crystal, functional, valence band offset (film relative to the substrate) [eV], conduction band offset (film relative to the substrate) [eV]
CdZnTe2 (100) [zincblende (110)]/SiC (110) (F-43m) stack, r²SCAN+rVV10 with HSE06 band edges, 0.958, 0.264